Simulation summary

Task: estimate the PET-OMAD-S (machine-learned potential) result for Zr4SnC2As (space group P-6m2).
Answer: elastic tensor component C44 104.8 GPa, Poisson's ratio (Hill) 0.253, longitudinal wave velocity of the polycrystalline aggregate 5.852 km/s, polycrystalline shear wave velocity 3.364 km/s and Debye temperature from elastic constants 434.2 K

Q: What does PET-OMAD-S (machine-learned potential) give for Mg₃BeN₂O (space group P4/mmm)?
A: The elastic tensor component C44 is 21.44 GPa, the Poisson's ratio (Hill) is 0.323, the longitudinal wave velocity of the polycrystalline aggregate is 8.322 km/s, the polycrystalline shear wave velocity is 4.259 km/s and the Debye temperature from elastic constants is 653.3 K.

Task: estimate the DFT (r2SCAN) result for CaCoCu₂O₄ (space group P4/mmm) (remark: doubtful).
Answer: elastic tensor component C44 9.94 GPa and Poisson's ratio (Hill) 0.348

Q: What does PET-MAD-S 1.6 (machine-learned potential) give for W₂Ta₂Si₇Ge (space group I4mm)?
A: The elastic tensor component C44 is 180.7 GPa, the Poisson's ratio (Hill) is 0.163, the longitudinal wave velocity of the polycrystalline aggregate is 6.204 km/s, the polycrystalline shear wave velocity is 3.937 km/s and the Debye temperature from elastic constants is 535.2 K.

Task: estimate the PET-OMAD-S (machine-learned potential) result for Ti₃Au₂Ga (space group P4/mmm).
Answer: elastic tensor component C44 93.01 GPa, Poisson's ratio (Hill) 0.346, longitudinal wave velocity of the polycrystalline aggregate 4.307 km/s, polycrystalline shear wave velocity 2.090 km/s and Debye temperature from elastic constants 278.6 K

Q: What does PET-OMat-S (machine-learned potential) give for Ca2AgZn (space group P4/mmm)?
A: The elastic tensor component C44 is 22.48 GPa, the Poisson's ratio (Hill) is 0.266, the longitudinal wave velocity of the polycrystalline aggregate is 3.731 km/s, the polycrystalline shear wave velocity is 2.108 km/s and the Debye temperature from elastic constants is 237.2 K.

Task: estimate the DFT-PBEsol result for NaCoF₆ (space group R-3).
Answer: elastic tensor component C44 12.06 GPa, Poisson's ratio (Hill) 0.238, longitudinal wave velocity of the polycrystalline aggregate 2.490 km/s, polycrystalline shear wave velocity 1.460 km/s and Debye temperature from elastic constants 202.9 K

Task: estimate the PET-OMAD-S (machine-learned potential) result for NbS (niobium monosulfide) (space group P-6m2).
Answer: elastic tensor component C44 117.1 GPa, Poisson's ratio (Hill) 0.304, longitudinal wave velocity of the polycrystalline aggregate 6.337 km/s, polycrystalline shear wave velocity 3.365 km/s and Debye temperature from elastic constants 452.2 K

Task: estimate the PET-OMAD-S (machine-learned potential) result for Ga4P3Bi (space group R3m).
Answer: elastic tensor component C44 26.47 GPa, Poisson's ratio (Hill) 0.309, longitudinal wave velocity of the polycrystalline aggregate 4.411 km/s, polycrystalline shear wave velocity 2.321 km/s and Debye temperature from elastic constants 273.6 K

Q: What does SevenNet-l3i5 (machine-learned potential) give for Sr₂RuGa (space group R3m)?
A: The elastic tensor component C44 is 4.44 GPa, the Poisson's ratio (Hill) is 0.385, the longitudinal wave velocity of the polycrystalline aggregate is 2.863 km/s, the polycrystalline shear wave velocity is 1.238 km/s and the Debye temperature from elastic constants is 128.4 K.

Task: estimate the PET-OMat-S (machine-learned potential) result for TiSi₃C₄ (space group R3m).
Answer: elastic tensor component C44 46.42 GPa and Poisson's ratio (Hill) 0.283

Task: estimate the SevenNet-0 (machine-learned potential) result for ScCu₅ (space group P6/mmm).
Answer: elastic tensor component C44 30.25 GPa, Poisson's ratio (Hill) 0.337, longitudinal wave velocity of the polycrystalline aggregate 4.753 km/s, polycrystalline shear wave velocity 2.357 km/s and Debye temperature from elastic constants 325.8 K

Q: What does SevenNet-0 (machine-learned potential) give for Pb₅SeTe₄ (space group R-3m)?
A: The elastic tensor component C44 is 32.86 GPa, the Poisson's ratio (Hill) is 0.272, the longitudinal wave velocity of the polycrystalline aggregate is 2.901 km/s, the polycrystalline shear wave velocity is 1.623 km/s and the Debye temperature from elastic constants is 165.5 K.

Q: What does PET-MAD-S 1.6 (machine-learned potential) give for Ga₃AlP₂Bi₂ (space group P3m1)?
A: The elastic tensor component C44 is 26.82 GPa, the Poisson's ratio (Hill) is 0.265, the longitudinal wave velocity of the polycrystalline aggregate is 4.095 km/s, the polycrystalline shear wave velocity is 2.316 km/s and the Debye temperature from elastic constants is 259.3 K.

Q: What does SevenNet-l3i5 (machine-learned potential) give for PdCu₂Al₃ (space group P4/mmm)?
A: The elastic tensor component C44 is 43.26 GPa and the Poisson's ratio (Hill) is 0.445.

Task: estimate the DFT-PBEsol result for ZnTl2Se4 (space group P-42m).
Answer: elastic tensor component C44 25.13 GPa, Poisson's ratio (Hill) 0.291, longitudinal wave velocity of the polycrystalline aggregate 2.852 km/s, polycrystalline shear wave velocity 1.549 km/s and Debye temperature from elastic constants 170.3 K

Q: What does DFT-PBEsol give for BeInAlSe₄ (space group I-4)?
A: The elastic tensor component C44 is 35.80 GPa, the Poisson's ratio (Hill) is 0.262, the longitudinal wave velocity of the polycrystalline aggregate is 4.083 km/s, the polycrystalline shear wave velocity is 2.319 km/s, the Debye temperature from elastic constants is 267.6 K and the harmonic mean of the directional hole effective masses is 0.346 mₑ.

Q: What does PET-MAD-S 1.6 (machine-learned potential) give for LaSn₂ (space group P-3m1) (remark: doubtful: it relaxed to a cell whose proportions differ from the given one's by over 8%)?
A: The elastic tensor component C44 is 27.01 GPa, the Poisson's ratio (Hill) is 0.382, the longitudinal wave velocity of the polycrystalline aggregate is 3.426 km/s, the polycrystalline shear wave velocity is 1.500 km/s and the Debye temperature from elastic constants is 161.8 K.

Task: estimate the MACE-MPA-0 (machine-learned potential) result for AuGaO2 (space group R-3m).
Answer: elastic tensor component C44 31.61 GPa, Poisson's ratio (Hill) 0.337, longitudinal wave velocity of the polycrystalline aggregate 4.479 km/s, polycrystalline shear wave velocity 2.223 km/s and Debye temperature from elastic constants 318.8 K

Task: estimate the SevenNet-0 (machine-learned potential) result for CaPbCl4 (space group P4/mmm).
Answer: elastic tensor component C44 4.04 GPa, Poisson's ratio (Hill) 0.373, longitudinal wave velocity of the polycrystalline aggregate 3.535 km/s, polycrystalline shear wave velocity 1.591 km/s and Debye temperature from elastic constants 176.9 K

Task: estimate the PET-OMAD-S (machine-learned potential) result for WMo₃C₄ (space group P-6m2).
Answer: elastic tensor component C44 224.8 GPa, Poisson's ratio (Hill) 0.228, longitudinal wave velocity of the polycrystalline aggregate 7.714 km/s, polycrystalline shear wave velocity 4.579 km/s and Debye temperature from elastic constants 696.0 K

Task: estimate the GFN1-xTB (tight binding) result for Ga₆As₅Sb (space group P3m1).
Answer: elastic tensor component C44 22.01 GPa, Poisson's ratio (Hill) 0.303, Vickers hardness (empirical model) 3.854 GPa, longitudinal wave velocity of the polycrystalline aggregate 4.214 km/s, polycrystalline shear wave velocity 2.241 km/s and Debye temperature from elastic constants 255.3 K

Q: What does PET-OMAD-S (machine-learned potential) give for SrAl₂P₂ (space group P6₃/mmc)?
A: The elastic tensor component C44 is 44.64 GPa, the Poisson's ratio (Hill) is 0.218, the longitudinal wave velocity of the polycrystalline aggregate is 6.416 km/s, the polycrystalline shear wave velocity is 3.854 km/s and the Debye temperature from elastic constants is 451.0 K.

Q: What does hybrid DFT (HSE06) give for MgPtCuIn (space group F-43m)?
A: The elastic tensor component C44 is 70.68 GPa and the Poisson's ratio (Hill) is 0.364.

Q: What does MACE-MPA-0 (machine-learned potential) give for Ge₄Sn (space group R3m)?
A: The elastic tensor component C44 is 26.17 GPa, the Poisson's ratio (Hill) is 0.299, the Vickers hardness (empirical model) is 4.427 GPa, the longitudinal wave velocity of the polycrystalline aggregate is 4.387 km/s, the polycrystalline shear wave velocity is 2.350 km/s and the Debye temperature from elastic constants is 265.1 K.

Q: What does PET-OMat-S (machine-learned potential) give for Fe3Ga2Al (space group P4/mmm)?
A: The elastic tensor component C44 is 105.7 GPa, the Poisson's ratio (Hill) is 0.327, the longitudinal wave velocity of the polycrystalline aggregate is 5.676 km/s, the polycrystalline shear wave velocity is 2.880 km/s and the Debye temperature from elastic constants is 419.3 K.

Task: estimate the hybrid DFT (HSE06) result for FeInAl₂ (space group I4/mmm) (remark: doubtful).
Answer: elastic tensor component C44 15.83 GPa and Poisson's ratio (Hill) 0.355

Task: estimate the MACE-MPA-0 (machine-learned potential) result for Ba2Zn2As2O (space group I4/mmm).
Answer: elastic tensor component C44 17.34 GPa, Poisson's ratio (Hill) 0.260, longitudinal wave velocity of the polycrystalline aggregate 3.179 km/s, polycrystalline shear wave velocity 1.809 km/s and Debye temperature from elastic constants 208.8 K

Q: What does PET-OMAD-S (machine-learned potential) give for ZrInSi₂ (space group P4/mmm)?
A: The elastic tensor component C44 is 63.41 GPa and the Poisson's ratio (Hill) is 0.382.

Q: What does PET-MAD-S 1.6 (machine-learned potential) give for VRu₂Si (space group P4/mmm)?
A: The elastic tensor component C44 is 115.8 GPa, the Poisson's ratio (Hill) is 0.291, the longitudinal wave velocity of the polycrystalline aggregate is 6.429 km/s, the polycrystalline shear wave velocity is 3.492 km/s and the Debye temperature from elastic constants is 495.4 K.

Q: What does SevenNet-l3i5 (machine-learned potential) give for RbBiIn₂Cl₆ (space group R3)?
A: The elastic tensor component C44 is 5.61 GPa, the Poisson's ratio (Hill) is 0.386, the longitudinal wave velocity of the polycrystalline aggregate is 2.365 km/s, the polycrystalline shear wave velocity is 1.018 km/s and the Debye temperature from elastic constants is 102.4 K.

Task: estimate the GFN1-xTB (tight binding) result for Al₄P₃As (space group I-42m).
Answer: elastic tensor component C44 47.88 GPa, Poisson's ratio (Hill) 0.279, Vickers hardness (empirical model) 5.442 GPa, longitudinal wave velocity of the polycrystalline aggregate 6.630 km/s, polycrystalline shear wave velocity 3.673 km/s and Debye temperature from elastic constants 438.6 K